Simulation summary

VTeSe (C2/m); r2SCAN+rVV10; formation energy per atom: -0.65 eV atom⁻¹
BaMg$_3$In$_2$ (C2/m); r²SCAN; formation energy per atom: -0.34 eV atom⁻¹
MgAg$_2$Zn$_{10}$ (Fmmm); r²SCAN; formation energy per atom: 0.01 eV atom⁻¹
K$_2$PbCdO$_4$ (P2/m); r²SCAN; formation energy per atom: -1.39 eV atom⁻¹
La$_2$Pt$_4$AuAl$_3$ (P-4m2); r²SCAN; formation energy per atom: -1.08 eV atom⁻¹
Cu$_2$CdSn$_3$S$_8$ (R-3m); r²SCAN; formation energy per atom: -0.52 eV atom⁻¹
Ce$_4$N$_2$Te$_3$ (Pnma); r2SCAN+rVV10; formation energy per atom: -1.82 eV atom⁻¹
HfZr5 (Cmmm); r²SCAN; formation energy per atom: 0.07 eV atom⁻¹